CH2CH* + O* -> CH2C* + OH* on Ir (111) was studied in rev-vdW-DF2 (remark: not checked against measurements), where its reaction energy (each species adsorbed separately) equals -0.20 eV.

Within HSE06-D3(BJ)//r²SCAN+rVV10, the reaction N-H* + SiH(NMe2)3 → N-SiH(NMe2)2* + HNMe2 (SiH(NMe2)3 = tris(dimethylamino)silane) on amorphous Si3N4 with 4.3 NH2 and 4.3 NH per nm² (1.16 nm² cell) (remark: not checked against measurements; its edge-sharing tetrahedra may be unusually reactive; one patch of a glass that a learned potential made; the slab has a lower form) is found to have a reaction energy (from the separated reactants to the adsorbed products) of -1.06 eV, a reaction energy (from the separated reactants to the separated products) of -0.90 eV and a desorption energy of the gaseous product of 0.16 eV.